Calculated properties

* InSc$_{5}$N$_{6}$ (space group No. 12): rSCAN conduction-band effective mass 0.31 mₑ
* cubic Laves phase Pd$_{2}$Sr (space group No. 227), Ba$_{\mathrm{Sr}}$ defect, 25% Ba doping: GGA-PBEsol DOS near E$_{F}$ (about ±0.4 eV) 0.441 states/eV per atom